Calculated properties

Al$_{4}$La$_{3}$O$_{12}$Sr (space group #166) by r²SCAN → V/N 11 A^3/atom
BF$_{5}$Ni (space group #85), (310)-oriented surface by r²SCAN+U+rVV10 → surface energy 0.7 J m⁻²
O$_{3}$Sc$_{2}$ (space group #60) by HSE06 → calculated lowest direct bandgap 5.47 eV; vs expt.: O3Sc2 (bixbyite, Ia-3): band gap = 6.3 eV
Cd2ZnTe3 (space group Cc), Na on Cd's site by derived from HSE06 and from a hydrogen-like model (on r²SCAN+rVV10's band mass) → distance from the dopant's acceptor transition level to the nearer of the VBM and CBM 0.05 eV